First-principles data

Crystal & Space group & Method & Slope of ω(P) for the highest-energy phonon [cm-1/GPa] & Mode Grüneisen parameter of the highest-frequency phonon & Lowest mode Grüneisen parameter γ$_i$, excluding modes below 50 cm-1 & Incompressibility [GPa] \\
\hline
1T-ZrTe2 & P-3m1 & r2SCAN+rVV10 & 6.6 & 0.75 & 0.4 & 25 \\
MgIr$_3$Si$_7$ (magnesium iridium silicide) & R-3c, no. 167 & r2SCAN & 4.1 & 1.69 & 0.48 & 183 \\